rock-salt MgO with 2 B for Mg and 2 N for O in 16 formula units, lowest arrangement found, stress-free, space group Cc, pseudocubic axes a ≤ b ≤ c | PBEsol on r2SCAN+rVV10 geometries (remark: not checked against measurements; the rock-salt cell is probably only metastable) | ⟨Z*aa⟩ of N -1.97 e | mean Born charge of nitrogen in the b direction -2.49 e | average Born effective charge of N along the c axis -2.01 e | ⟨Z*aa⟩ of O -1.95 e | mean Born charge of oxygen in the b direction -1.93 e | average Born effective charge of O along the c axis -1.98 e